Calculated properties

crystal & space group & method & remark & result \\
\hline
Al4HfZrN4 & P2/m & rVV10 & doubtful: the k-mesh, or the interpolation on it, may be too coarse & highest zone-centre vibration of the computed cell 599.1 cm⁻¹ \\
CsK3AuCl3 & Pm-3m & r²SCAN & - & highest zone-centre vibration of the computed cell 161.4 cm⁻¹; energy of mixing from K4AuCl3 and Cs4AuCl3 in the Pm-3m structure 30.74 meV/atom \\
MgYScPt$_{2}$ & F222 & PET-MAD-S 1.6 (machine-learned potential) & - & highest zone-centre vibration of the computed cell 355.9 cm⁻¹ \\
Sr$_{3}$SiO$_{5}$ (tristrontium silicate) & I4/mcm & GGA-PBEsol & - & highest zone-centre vibration of the computed cell 922.3 cm⁻¹ \\